amorphous InGaZnO4, O atom (bonded to 3 In and 1 Zn; 3.48 Å from the defect) at an O vacancy holding one H (charge -1; as H on metal; the missing O was bonded to 1 Ga and 3 Zn; nearest metals Zn at 1.6 Å, Zn at 1.8 Å, Ga at 1.9 Å, Zn at 2.0 Å and In at 3.4 Å); r2SCAN (remark: such values missed their lab check; a learned potential made the glass; metals trap two of the electrons, and in HSE06 such forms are almost never as stable as charge +1); ¹⁷O quadrupolar coupling constant C_Q -3.08 MHz; quadrupolar asymmetry parameter η_Q 0.30
amorphous Ga-Zn-O with Ga:Zn = 1:1, O atom (bonded to 2 Ga and 1 Zn; 2.68 Å from the defect) at interstitial H (charge -1; as H on metal; nearest metals Ga at 1.6 Å, Zn at 1.7 Å, Zn at 2.7 Å, Ga at 2.7 Å and Ga at 3.2 Å); LAK on r2SCAN geometries (remark: such values missed their lab check; a learned potential made the glass; usually not the lowest form at this charge; includes a lasting rearrangement of the glass); ¹⁷O quadrupolar coupling constant C_Q 5.22 MHz
a-InGaZnO (In:Ga:Zn = 2:1:3), O atom (bonded to 2 In and 2 Zn; 3.63 Å from the defect) at interstitial H (charge +1; as a hydroxyl; nearest metals Zn at 2.5 Å, Zn at 2.5 Å, Zn at 2.6 Å, In at 2.7 Å and In at 3.2 Å); HSE06 on r2SCAN geometries (remark: such values missed their lab check; a learned potential made the glass; includes a lasting rearrangement of the glass); ¹⁷O quadrupolar coupling constant C_Q -3.31 MHz
amorphous In-Ga-O with In:Ga = 1:1, O atom (bonded to 1 In and 2 Ga; 3.42 Å from the defect) at an O vacancy (charge 0; the missing O was bonded to 1 In and 2 Ga; nearest metals Ga at 1.5 Å, In at 1.6 Å, Ga at 2.6 Å, Ga at 3.3 Å and In at 3.4 Å); LAK on r2SCAN geometries (remark: such values missed their lab check; a learned potential made the glass); ¹⁷O quadrupolar coupling constant C_Q 2.64 MHz
amorphous Ga-Zn oxide (Ga:Zn = 1:2), O atom (neighbours Ga at 1.89 Å (which has 3 O), Ga at 1.89 Å (5 O), Zn at 1.96 Å (4 O); 3.18 Å from the defect) at an O vacancy (charge 0; the missing O was bonded to 2 Ga and 1 Zn; nearest metals Zn at 1.5 Å, Ga at 1.9 Å, Ga at 2.4 Å, Ga at 2.9 Å and Zn at 3.2 Å); r2SCAN (remark: such values missed their lab check; a learned potential made the glass; includes a lasting rearrangement of the glass); ¹⁷O quadrupolar coupling constant C_Q 3.65 MHz; quadrupolar asymmetry parameter η_Q 0.61
a-InGaZnO (In:Ga:Zn = 1:4:1), O atom (bonded to 3 Ga; 2.78 Å from the defect) at interstitial H (charge -1; as H on metal; nearest metals Ga at 1.7 Å, Zn at 1.9 Å, Ga at 2.5 Å, Ga at 2.6 Å and Ga at 3.2 Å); LAK on r2SCAN geometries (remark: such values missed their lab check; a learned potential made the glass; usually not the lowest form at this charge; the sign means little, as η is near 1); ¹⁷O quadrupolar coupling constant C_Q 4.25 MHz
amorphous In-Zn-O with In:Zn = 2:1, O atom (bonded to 2 In and 2 Zn; 2.94 Å from the defect) at an O vacancy (charge 0; the missing O was bonded to 3 In and 1 Zn; nearest metals In at 1.7 Å, In at 2.2 Å, Zn at 2.3 Å, In at 2.7 Å and Zn at 3.4 Å); LAK on r2SCAN geometries (remark: such values missed their lab check; a learned potential made the glass; it may ionize in a larger cell); ¹⁷O quadrupolar coupling constant C_Q 2.95 MHz
amorphous In-Ga-O with In:Ga = 1:5, O atom (bonded to 3 Ga; 3.23 Å from the defect) at an O vacancy (charge +2; the missing O was bonded to 1 In and 2 Ga; nearest metals Ga at 2.2 Å, In at 2.3 Å, Ga at 2.7 Å, Ga at 2.9 Å and Ga at 3.3 Å); LAK on r2SCAN geometries (remark: such values missed their lab check; a learned potential made the glass); ¹⁷O quadrupolar coupling constant C_Q 3.78 MHz